LAK on r2SCAN geometries run on amorphous In-Zn oxide (In:Zn = 1:5), H atom (of a hydroxyl; nearest O at 0.997 and 1.69 Å; its O has Zn at 2.01 Å (which has 4 O), Zn at 2.10 Å (4 O), In at 2.15 Å (5 O)) at interstitial H (charge +1; as a hydroxyl; nearest metals Zn at 2.4 Å, Zn at 2.4 Å, Zn at 2.5 Å, Zn at 2.6 Å and Zn at 2.7 Å) (remark: such values missed their lab check, which had only other elements; a learned potential made the glass; includes a lasting rearrangement of the glass) finished: ²H NMR quadrupolar coupling parameter C_Q = 0.199 MHz, EFG asymmetry parameter η = 0.04
LAK on r2SCAN geometries run on amorphous multicomponent oxide with In, Ga and Zn cations in a mole ratio of 2:3:1, H atom (of a hydroxyl; nearest O at 0.970 and 2.73 Å; its O has Ga at 1.90 Å (which has 4 O), In at 2.25 Å (6 O), Zn at 2.25 Å (5 O)) at an O vacancy holding two H (charge +2; as one H on metal and a hydroxyl; the missing O was bonded to 1 In, 2 Ga and 1 Zn; nearest metals Ga at 1.8 Å, Ga at 2.3 Å, In at 2.4 Å, Zn at 2.8 Å and Ga at 3.4 Å) (remark: such values missed their lab check, which had only other elements; a learned potential made the glass) finished: ²H NMR quadrupolar coupling parameter C_Q = 0.290 MHz, EFG asymmetry parameter η = 0.02
HSE06 on r2SCAN geometries run on a-InGaO (In:Ga = 1:5), H atom (neighbours In at 1.76 Å (which has 4 O); nearest O at 2.58 and 2.61 Å) at interstitial H (charge -1; as H on metal; nearest metals In at 1.8 Å, Ga at 2.5 Å, Ga at 2.7 Å, Ga at 2.9 Å and Ga at 3.0 Å) (remark: such values missed their lab check, which had only other elements; a learned potential made the glass; usually not the lowest form at this charge) finished: ²H NMR quadrupolar coupling parameter C_Q = 0.051 MHz, EFG asymmetry parameter η = 0.13
HSE06 on r2SCAN geometries run on a-GaZnO (Ga:Zn = 5:1), H atom (neighbours Ga at 1.55 Å (which has 4 O); nearest O at 2.67 and 2.69 Å) at interstitial H (charge -1; as H on metal; nearest metals Ga at 1.6 Å, Ga at 2.7 Å, Ga at 3.2 Å, Ga at 3.2 Å and Zn at 3.4 Å) (remark: such values missed their lab check, which had only other elements; a learned potential made the glass; usually not the lowest form at this charge; includes a lasting rearrangement of the glass) finished: ²H NMR quadrupolar coupling parameter C_Q = 0.077 MHz, EFG asymmetry parameter η = 0.07
r²SCAN run on a-GaZnO (Ga:Zn = 1:2), H atom (of a hydroxyl; nearest O at 0.970 and 2.21 Å; its O has Ga at 1.96 Å (which has 6 O), Zn at 2.07 Å (4 O)) at interstitial H (charge -1; as a hydroxyl; nearest metals Ga at 2.4 Å, Ga at 2.6 Å, Zn at 2.6 Å, Zn at 2.8 Å and Zn at 3.0 Å) (remark: such values missed their lab check, which had only other elements; a learned potential made the glass; metals trap two of the electrons, and in HSE06 such forms are almost never as stable as charge +1) finished: ²H NMR quadrupolar coupling parameter C_Q = 0.285 MHz, EFG asymmetry parameter η = 0.02
r²SCAN run on amorphous multicomponent oxide with In, Ga and Zn cations in a mole ratio of 1:2:1, H atom (neighbours Ga at 1.60 Å (which has 4 O), In at 2.08 Å (5 O); nearest O at 2.51 and 2.54 Å) at interstitial H (charge -1; as H on metal; nearest metals Ga at 1.6 Å, In at 2.1 Å, Zn at 2.9 Å, Zn at 3.4 Å and Zn at 3.4 Å) (remark: such values missed their lab check, which had only other elements; a learned potential made the glass; usually not the lowest form at this charge; includes a lasting rearrangement of the glass) finished: ²H NMR quadrupolar coupling parameter C_Q = 0.089 MHz, EFG asymmetry parameter η = 0.07
r²SCAN run on a-GaZnO (Ga:Zn = 2:1), H atom (of a hydroxyl; nearest O at 0.975 and 1.93 Å; its O has Ga at 1.91 Å (which has 5 O), Zn at 1.94 Å (4 O)) at interstitial H (charge +1; as a hydroxyl; nearest metals Zn at 2.3 Å, Ga at 2.4 Å, Ga at 2.9 Å, Zn at 3.0 Å and Ga at 3.1 Å) (remark: such values missed their lab check, which had only other elements; a learned potential made the glass; includes a lasting rearrangement of the glass) finished: ²H NMR quadrupolar coupling parameter C_Q = 0.262 MHz, EFG asymmetry parameter η = 0.11
HSE06 on r2SCAN geometries run on a-GaZnO (Ga:Zn = 1:5), H atom (of a hydroxyl; nearest O at 0.968 and 2.56 Å; its O has Zn at 2.01 Å (which has 4 O), Zn at 2.06 Å (4 O), Zn at 2.10 Å (4 O)) at interstitial H (charge +1; as a hydroxyl; nearest metals Zn at 2.6 Å, Zn at 2.6 Å, Zn at 2.7 Å, Zn at 3.1 Å and Ga at 3.4 Å) (remark: such values missed their lab check, which had only other elements; a learned potential made the glass; includes a lasting rearrangement of the glass) finished: ²H NMR quadrupolar coupling parameter C_Q = 0.293 MHz, EFG asymmetry parameter η = 0.01
HSE06 on r2SCAN geometries run on amorphous In-Zn oxide (In:Zn = 1:2), H atom (of a hydroxyl; nearest O at 1.060 and 1.42 Å; its O has Zn at 1.89 Å (which has 4 O), Zn at 1.94 Å (4 O), Zn at 2.05 Å (4 O)) at interstitial H (charge +1; as a hydroxyl; nearest metals Zn at 2.4 Å, Zn at 2.4 Å, Zn at 2.5 Å, Zn at 2.6 Å and In at 2.6 Å) (remark: such values missed their lab check, which had only other elements; a learned potential made the glass) finished: ²H NMR quadrupolar coupling parameter C_Q = 0.090 MHz, EFG asymmetry parameter η = 0.08
LAK on r2SCAN geometries run on a-InZnO (In:Zn = 1:1), H atom (neighbours Zn at 1.66 Å (which has 3 O), In at 1.92 Å (5 O); nearest O at 2.33 and 2.38 Å) at an O vacancy with one H 4.1 Å away (charge -1; as H on metal; the missing O was bonded to 2 In and 2 Zn; the metals nearest to the vacant site are Zn at 1.6 Å, In at 1.8 Å, In at 2.5 Å, In at 3.1 Å and Zn at 3.3 Å) (remark: such values missed their lab check, which had only other elements; a learned potential made the glass; metals trap two of the electrons, and in HSE06 such forms are almost never as stable as charge +1) finished: ²H NMR quadrupolar coupling parameter C_Q = 0.072 MHz, EFG asymmetry parameter η = 0.26
HSE06 on r2SCAN geometries run on amorphous In-Ga oxide (In:Ga = 2:1), H atom (neighbours In at 1.85 Å (which has 5 O), In at 1.94 Å (6 O); nearest O at 2.44 and 2.57 Å) at interstitial H (charge -1; as H on metal; nearest metals In at 1.9 Å, In at 1.9 Å, Ga at 2.6 Å, In at 3.2 Å and Ga at 3.3 Å) (remark: such values missed their lab check, which had only other elements; a learned potential made the glass; usually not the lowest form at this charge; includes a lasting rearrangement of the glass) finished: ²H NMR quadrupolar coupling parameter C_Q = 0.076 MHz, EFG asymmetry parameter η = 0.07
LAK on r2SCAN geometries run on amorphous In-Ga oxide (In:Ga = 3:1), H atom (of a hydroxyl; nearest O at 0.991 and 1.74 Å; its O has In at 2.14 Å (which has 6 O), In at 2.16 Å (5 O)) at interstitial H (charge -1; as a hydroxyl; nearest metals Ga at 2.4 Å, In at 2.4 Å, In at 2.5 Å, In at 2.7 Å and In at 3.5 Å) (remark: such values missed their lab check, which had only other elements; a learned potential made the glass; metals trap two of the electrons, and in HSE06 such forms are almost never as stable as charge +1; includes a lasting rearrangement of the glass) finished: ²H NMR quadrupolar coupling parameter C_Q = 0.212 MHz, EFG asymmetry parameter η = 0.09